We ran r2SCAN meta-GGA on a free-standing 2.99 nm thick (111) film of Al in Fm-3m (13 atomic layers, 300 K, current along [1-21]) (remark: not checked against measurements) and found that its ballistic conductance per unit width is 44.3 G₀/nm, its ballistic conductance per unit area is 1.15 ×10¹⁵ S/m², its conductance per unit cross section relative to bulk in the ballistic limit is 0.805 and its conductivity normalised by its bulk value at the same constant τ is 0.677. When a freestanding 0.67 nm thick membrane with (110) surface orientation, made of Rh in Fm-3m (5 atomic layers thick, [1-10] transport direction, T = 300 K) is calculated with PBEsol + non-self-consistent spin-orbit coupling on rescaled r2SCAN geometries (remark: not checked against measurements; functionals differ widely on its moments), the width-normalized ballistic conductance at ΔEF = -0.2 eV is 13.0 G₀/nm, the width-normalized ballistic conductance at ΔEF = -0.1 eV is 15.0 G₀/nm, the width-normalized ballistic conductance at ΔEF = +0.1 eV is 13.6 G₀/nm and the width-normalized ballistic conductance at ΔEF = +0.2 eV is 14.6 G₀/nm. We ran r2SCAN meta-GGA on a freestanding 0.63 nm thick membrane with (110) surface orientation, made of RhAl in Pm-3m (3 atomic layers thick, [1-10] transport direction, T = 300 K) (remark: not checked against measurements) and found that its ballistic conductance per unit width is 5.29 G₀/nm, its ballistic conductance per unit area is 0.649 ×10¹⁵ S/m², its conductance per unit cross section relative to bulk in the ballistic limit is 1.58 and its conductivity normalised by its bulk value at the same constant τ is 1.18. We ran PBEsol on rescaled r2SCAN geometries on a freestanding 0.62 nm thick membrane with (111) surface orientation, made of NiSi2 in Fm-3m (slab of 6 atomic planes cleaved to leave Si 0.78 Å above the underlying Ni plane on each face, conduction along [1-21] at 300 K) (remark: not checked against measurements; a slightly lower magnetic state may exist) and found that its ballistic conductance per unit width is 5.29 G₀/nm, its ballistic conductance per unit area is 0.658 ×10¹⁵ S/m², its conductance per unit cross section relative to bulk in the ballistic limit is 1.08 and its conductivity normalised by its bulk value at the same constant τ is 0.972. We ran r2SCAN on rescaled PBEsol geometries on a freestanding 1.87 nm thick membrane with (111) surface orientation, made of CoAl in Pm-3m (thickness 23 atomic layers, two Al-terminated surfaces, T = 300 K, I ∥ [1-21]) (remark: not checked against measurements) and found that its width-normalized ballistic conductance at ΔEF = -0.2 eV is 11.8 G₀/nm, its width-normalized ballistic conductance at ΔEF = -0.1 eV is 12.2 G₀/nm, its width-normalized ballistic conductance at ΔEF = +0.1 eV is 10.2 G₀/nm and its width-normalized ballistic conductance at ΔEF = +0.2 eV is 9.77 G₀/nm. We ran RPBE on rescaled r2SCAN geometries on a freestanding 1.13 nm thick membrane with (111) surface orientation, made of PtAl in P2_13 (16-atomic-layer slab, asymmetrically terminated, top ending in Pt and truncated 0.87 Å above the next Al layer, 300 K, J ∥ [10-1]) (remark: not checked against measurements) and found that its width-normalized ballistic conductance at ΔEF = -0.2 eV is 3.37 G₀/nm, its width-normalized ballistic conductance at ΔEF = -0.1 eV is 3.58 G₀/nm, its width-normalized ballistic conductance at ΔEF = +0.1 eV is 3.81 G₀/nm and its width-normalized ballistic conductance at ΔEF = +0.2 eV is 3.32 G₀/nm. When a freestanding 1.82 nm thick membrane with (110) surface orientation, made of WSi2 in I4/mmm (8 atomic layers thick, [1-10] transport direction, T = 300 K) is calculated with PBEsol on rescaled r2SCAN geometries (remark: not checked against measurements), the ballistic conductance per unit width is 9.49 G₀/nm, the ballistic conductance per unit area is 0.405 ×10¹⁵ S/m², the conductance per unit cross section relative to bulk in the ballistic limit is 2.95 and the conductivity normalised by its bulk value at the same constant τ is 1.53. When a freestanding 1.1 nm thick membrane with (100) surface orientation, made of Mo in Im-3m (7 atomic layers thick, top surface covered by an ordered fluorine overlayer at 10.1 atoms nm⁻², T = 300 K, current ∥ [011]) is calculated with r2SCAN meta-GGA (remark: not checked against measurements; its moments are unsure; a lower magnetic state may have been missed), the width-normalized ballistic conductance at ΔEF = -0.2 eV is 11.7 G₀/nm, the width-normalized ballistic conductance at ΔEF = -0.1 eV is 11.3 G₀/nm, the width-normalized ballistic conductance at ΔEF = +0.1 eV is 12.1 G₀/nm and the width-normalized ballistic conductance at ΔEF = +0.2 eV is 12.4 G₀/nm. When a freestanding 4.05 nm thick membrane with (110) surface orientation, made of Cu in Fm-3m (32 atomic layers thick, [001] transport direction, T = 300 K) is calculated with RPBE on rescaled r2SCAN geometries (remark: not checked against measurements), the width-normalized ballistic conductance at ΔEF = -0.2 eV is 47.5 G₀/nm, the width-normalized ballistic conductance at ΔEF = -0.1 eV is 48.0 G₀/nm, the width-normalized ballistic conductance at ΔEF = +0.1 eV is 48.8 G₀/nm and the width-normalized ballistic conductance at ΔEF = +0.2 eV is 48.8 G₀/nm. When a free-standing 0.74 nm thick (11-20) film of Co in P63/mmc (6 atomic layers, 300 K, current along [0001]) is calculated with RPBE on rescaled PBEsol geometries (remark: not checked against measurements), the ballistic conductance per unit width is 9.61 G₀/nm, the ballistic conductance per unit area is 0.987 ×10¹⁵ S/m², the conductance per unit cross section relative to bulk in the ballistic limit is 0.739, the conductivity normalised by its bulk value at the same constant τ is 0.846 and the majority-spin ballistic conductance fraction G_maj/(G_maj + G_min) is 49 %. We ran RPBE on rescaled r2SCAN geometries on a freestanding 2.97 nm thick membrane with (111) surface orientation, made of CoSi2 in Fm-3m (29 atomic planes, both surfaces truncated at the Si plane 1.53 Å above the next Si plane, current in the [10-1] direction at 300 K) (remark: not checked against measurements) and found that its width-normalized ballistic conductance at ΔEF = -0.2 eV is 31.3 G₀/nm, its width-normalized ballistic conductance at ΔEF = -0.1 eV is 29.0 G₀/nm, its width-normalized ballistic conductance at ΔEF = +0.1 eV is 26.5 G₀/nm and its width-normalized ballistic conductance at ΔEF = +0.2 eV is 24.6 G₀/nm. When a freestanding 0.69 nm thick membrane with (100) surface orientation, made of TaAs in I4_1md (4 atomic layers thick, [010] transport direction, T = 300 K) is calculated with r2SCAN meta-GGA (remark: not checked against measurements; very sensitive to the Fermi level), the ballistic conductance per unit width is 0.915 G₀/nm, the ballistic conductance per unit area is 0.103 ×10¹⁵ S/m², the conductance per unit cross section relative to bulk in the ballistic limit is 2.52 and the conductivity normalised by its bulk value at the same constant τ is 1.00. We ran RPBE on rescaled PBEsol geometries on a freestanding 3.05 nm thick membrane with (110) surface orientation, made of Pt in Fm-3m (22 atomic layers thick, [001] transport direction, T = 300 K) (remark: not checked against measurements) and found that its width-normalized ballistic conductance at ΔEF = -0.2 eV is 66.8 G₀/nm, its width-normalized ballistic conductance at ΔEF = -0.1 eV is 68.3 G₀/nm, its width-normalized ballistic conductance at ΔEF = +0.1 eV is 53.1 G₀/nm and its width-normalized ballistic conductance at ΔEF = +0.2 eV is 42.8 G₀/nm. When a freestanding 0.94 nm thick membrane with (10-10) surface orientation, made of Ru in P6_3/mmc (8 atomic layers thick, both Ru surface layers 0.78 Å above the subsurface layer as cut, current in the [1-210] direction at 300 K) is calculated with r2SCAN meta-GGA (remark: not checked against measurements; magnetic here, unlike the bulk, perhaps spuriously; functionals differ widely on its moments), the width-normalized ballistic conductance at ΔEF = -0.2 eV is 15.5 G₀/nm, the width-normalized ballistic conductance at ΔEF = -0.1 eV is 16.0 G₀/nm, the width-normalized ballistic conductance at ΔEF = +0.1 eV is 18.7 G₀/nm and the width-normalized ballistic conductance at ΔEF = +0.2 eV is 19.9 G₀/nm. When a freestanding 0.51 nm thick membrane with (10-10) surface orientation, made of WC in P-6m2 (4 atomic layers thick, inequivalent surfaces, C termination on top, current in the [0001] direction at 300 K) is calculated with RPBE on rescaled r2SCAN geometries (remark: not checked against measurements; functionals differ widely on its moments), the ballistic conductance per unit width is 8.23 G₀/nm, the ballistic conductance per unit area is 1.25 ×10¹⁵ S/m², the conductance per unit cross section relative to bulk in the ballistic limit is 5.48, the conductivity normalised by its bulk value at the same constant τ is 3.66 and the majority-spin ballistic conductance fraction G_maj/(G_maj + G_min) is 45 %. When a freestanding 0.66 nm thick membrane with (100) surface orientation, made of CoSi in P2_13 (ordered adsorption of 5.2 N atoms per nm² on the upper surface of a film 12 atomic layers thick, both surfaces ending in Co/Si and cut 0.87 Å above the next Co/Si layer, current flow at 300 K along the in-plane <100> direction that conducts less) is calculated with RPBE on rescaled r2SCAN geometries (remark: not checked against measurements; functionals differ widely on its moments; very sensitive to the Fermi level), the width-normalized ballistic conductance at ΔEF = -0.2 eV is 1.70 G₀/nm, the width-normalized ballistic conductance at ΔEF = -0.1 eV is 1.89 G₀/nm, the width-normalized ballistic conductance at ΔEF = +0.1 eV is 2.71 G₀/nm and the width-normalized ballistic conductance at ΔEF = +0.2 eV is 2.93 G₀/nm.